DFT results

Within r²SCAN+rVV10, Pd(111) on LiTaO3(10−10) (lithium niobate structure) is found to have an equilibrium interface separation deq of 1.91 Å. Within r²SCAN+rVV10, a film of Ta(110) on LaScO3(100) is found to have an equilibrium interface separation deq of 1.41 Å. Within r²SCAN+rVV10, a film of Ni(001) on β-gallia-type Ga2O3(010) is found to have an equilibrium interface separation deq of 1.64 Å. V(110) on HfO2(101) (tetragonal zirconia structure) was studied in r²SCAN+rVV10, where its equilibrium interface separation deq equals 1.30 Å.